Formula; Case; Functional; Mean bond length from Sn to the ligand's phosphoryl O [Å]; Mean bond length from Sn to water [Å]; Number of hydrogen bonds donated to the outer waters; Number of hydrogen bonds accepted from the outer waters
monocation [Sn(C2H7O7P2)(H2O)3]⁺ in water solution; "seesaw, singlet, ligand bound by 1 phosphoryl O, protonated at alcohol O and phosphoryl O ×3; ligand, in any protonation state: 1-hydroxyethane-1,1-diphosphonate"; B3LYP-D4/C-PCM with 12 explicit outer waters; 2.139; 2.449; 6; 5